Calculated properties

Task: estimate the LAK on r²SCAN geometries result for a Zn atom (bonded to 4 O at 1.93 to 2.10 Å) in InGaZnO4 (amorphous, low density, 5.24 g/cm³) (pristine structure from quench run 7) (remark: such values missed their lab check; a learned potential made the glass).
Answer: nuclear quadrupole coupling constant C_Q of ⁶⁷Zn 21.0 MHz